Computed values

monoclinic Lu2Cu2Co2As3P (C2) by SevenNet-l3i5 (machine-learned potential) (remark: doubtful: the cell and its end members may not have kept one structure) -> formation energy referenced to the I-4m2 phases of LuCuCoP2 and LuCuCoAs2 -5.310 meV per atom